Task: estimate the r²SCAN result for interstitial H in amorphous In-Hf-Zn-O with an In:Hf:Zn atomic ratio of 3:1:2 (charge +1, as a hydroxyl whose O is bonded to Zn at 1.90 Å, Hf at 2.23 Å, with the next O 1.95 Å from H) (remark: a learned potential made the glass; this method's wavenumbers just missed their lab check).
Answer: ω(O-H), harmonic stretch 3590 cm^-1, R_O-H 0.971 Å and Bader charge on H 0.58 e

Task: estimate the r²SCAN result for H at an interstitial site in amorphous In-Hf oxide (In:Hf = 5:1 at. ratio) (charge +1, as a hydroxyl whose O is bonded to In at 2.23 Å, In at 2.24 Å, In at 2.37 Å, with the next O 2.63 Å from H) (remark: a learned potential made the glass; this method's wavenumbers just missed their lab check).
Answer: ω(O-H), harmonic stretch 3737 cm^-1, R_O-H 0.966 Å and Bader charge on H 0.55 e

Task: estimate the r²SCAN result for interstitial H in amorphous In-Sn-Zn-O with an In:Sn:Zn atomic ratio of 3:1:2 (charge +1, as a hydroxyl whose O is bonded to Sn at 2.16 Å, In at 2.24 Å, In at 2.48 Å, with the next O 2.04 Å from H) (remark: a learned potential made the glass; this method's wavenumbers just missed their lab check).
Answer: ω(O-H), harmonic stretch 3536 cm^-1, R_O-H 0.976 Å and Bader charge on H 0.61 e

Q: What does r²SCAN give for interstitial H in amorphous In-Ga-Zn-O with an In:Ga:Zn atomic ratio of 1:3:2 (charge +1, as a hydroxyl whose O is bonded to Zn at 1.95 Å, In at 2.10 Å, with the next O 1.8 Å from H) (remark: a learned potential made the glass; this method's wavenumbers just missed their lab check)?
A: The ω(O-H), harmonic stretch is 3362 cm^-1, the R_O-H is 0.983 Å and the Bader charge on H is 0.61 e.